1. lithium scandium zirconium nitride LiSc5Zr3N9 in Cm, No. 8: DFT-r2SCAN bulk modulus 211 GPa